Computed values

* ordered Mg1.5Hg0.5Pt in P4/mmm: r2SCAN plasma frequency 7.18 eV, RMS Fermi velocity 11.4 ×10⁵ m/s, resistivity–mean free path product (ρλ) 11.5 ×10⁻¹⁶ Ω m², smallest principal plasma frequency 6.70 eV, highest plasma frequency ωp in any direction 8.06 eV, ρλ product along the best axis 9.84 ×10⁻¹⁶ Ω m²